Simulation summary

Within r²SCAN+rVV10, NMe3 adsorbed on fluorinated monoclinic HfO2(-111), with 18.3 F per nm² (coverage 0.76 per nm², intact) (remark: the surface is metastable, as it has a lower form; a bond of the surface opens) is found to have a shortest bond from adsorbate N to surface Hf of 2.44 Å, a largest change in C-N bond length on adsorption of 0.042 Å and a largest change in C-H bond length on adsorption of -0.013 Å.